At the one-shot HSE06 on r2SCAN+rVV10 orbitals and geometries level, a free-standing (111) film of 5 cation layers cut from polar orthorhombic (Pca21) Hf0.5Zr0.5O2 (polar axis c, Hf and Zr in alternate planes, with 3 H2O taken up on each face per 45 Å² cell) (remark: not checked against measurements; sensitive to the arrangement of H) shows a change in ionisation energy from the bare film (from the bulk band edge, mean of both faces) of -0.74 eV.
At the one-shot HSE06 on r2SCAN+rVV10 orbitals and geometries level, a self-supporting (001)-cut sheet of tetragonal anatase (I41/amd) TiO<sub>2</sub> made up of 6 layers of cations ((2×2) surface cell of 57 Å², 3 NH<sub>3</sub> adsorbed per side) (remark: not checked against measurements; sensitive to the arrangement of H) shows a change in ionisation energy from the bare film (from the bulk band edge, mean of both faces) of -1.92 eV.
At the one-shot HSE06 on r2SCAN+rVV10 orbitals and geometries level, a t-HfO<sub>2</sub> (101) slab in vacuum (P42/nmc, 5 cation layers) (indexed with a = 3.6 Å, b = 3.6 Å, c = 5.2 Å, coverage of 1 H<sub>2</sub>O per 45 Å² on each surface) (remark: not checked against measurements; sensitive to the arrangement of H) shows a change in ionisation energy from the bare film (from the bulk band edge, mean of both faces) of -0.44 eV.
According to one-shot HSE06 on r2SCAN+rVV10 orbitals and geometries, a Pca2_1 ZrO<sub>2</sub> (111) slab in vacuum (10 cation layers) (P ∥ c, 4 H<sub>2</sub>O(ads) per face and 1 H⁺ transferred (+ face → − face) per 46 Å² cell) (remark: not checked against measurements; some molecules are loosely bound and turn easily; sensitive to the arrangement of H) has a change in ionisation energy from the bare film (from the bulk band edge, mean of both faces) of -1.58 eV.